C24H22K2O12P4 [P-1] | r2SCAN+rVV10 | hole mass mh at 5 degrees from [1−10]: 7.2 m_0
SrCuH3 [Cmc21] | DFT (r2SCAN) | hole eff. mass (a direction): 0.46 m_0 | mh* (∥ b): 0.57 m_0 | hole mass parallel to the c-axis: 0.67 m_0
NH4V(HPO3)2 [Cmc2_1] | r2SCAN+U+rVV10 | mh* (∥ b): 3.5 m_0 | hole eff. mass (a direction): 11 m_0
BaCuBr3 [P2_1/c] | r2SCAN+rVV10 | mh* (7° from c): 13 m_0 | mh* (∥ b): 15 m_0 | m* of holes at 7° from the normal to (100): 26 m_0
Sc4TiO4Se4 [C2/m] | DFT (r2SCAN) | mh* (∥ b): 0.13 m_0 | effective mass of holes at 16° to the a-axis: 1.9 m_0 | mh at 16° to the (001) plane normal: 5.8 m_0
YFeIrO6 [P-31c] | r2SCAN+U | in-plane (ab) hole effective mass: 3.1 m_0 | hole mass parallel to the c-axis: 3.2 m_0
Ba4InTaO8 [Cmmm] | DFT (r2SCAN) | hole eff. mass (a direction): 1.7 m_0 | hole mass parallel to the c-axis: 2.5 m_0 | mh* (∥ b): 2.9 m_0
C12H12Cl6Cu2Zr [P21/m] | r2SCAN+rVV10 | mh* (2° from c): 4.5 m_0 | mh* (∥ b): 4.8 m_0
Na2Pb3US6 [C2/m] | r2SCAN+rVV10 | effective mass of holes at 5° to the a-axis: 8.6 m_0 | mh at 5° to the (001) plane normal: 12 m_0 | mh* (∥ b): 18 m_0
CuAlSnSe4 [Imma] | DFT (r2SCAN) | hole mass parallel to the c-axis: 0.59 m_0 | hole eff. mass (a direction): 0.67 m_0 | mh* (∥ b): 0.76 m_0
Rb2TaBr4Cl2 [C2/m] | r2SCAN+rVV10 | mh* (∥ b): 7.6 m_0 | mh* (13° from c): 25 m_0
AgC5O3NH4S [C2] | r2SCAN+rVV10 | mh* (∥ b): 4.2 m_0 | hole mass mh at 14 degrees from [10−1]: 4.5 m_0 | hole mass mh at 19 degrees from [101]: 18 m_0